When the point defect Bi_{Se} in wurtzite ZnSe (space group P63mc, #186) (1 out of 18) is calculated with PBEsol+U, the M_tot per cell is 0.921 Bohr magnetons and the maximum local spin moment is 0.245 Bohr magnetons.

We ran r²SCAN+rVV10 on the point defect Mo_{In} in InSiTe3 (space group P-31m, #162) (1 out of 6) and found that its M_tot per cell is 3.001 Bohr magnetons and its maximum local spin moment is 2.380 Bohr magnetons.

We ran r2SCAN on Ag substituting for Pt (site 4 of 4) in Ti4Pt4Ge3Si (space group R3m) (1 in 12) and found that its M_tot per cell is 1 Bohr magnetons and its maximum local spin moment is 0.174 Bohr magnetons.

We ran optB88-vdW on the point defect Bi_{Te} in Zn3MgSe3Te (space group P3m1, #156) (1 out of 4) (remark: doubtful: the moment doesn't fit the electron count, so bands are partly filled on this k-mesh) and found that its M_tot per cell is 0.555 Bohr magnetons and its maximum local spin moment is 0.244 Bohr magnetons.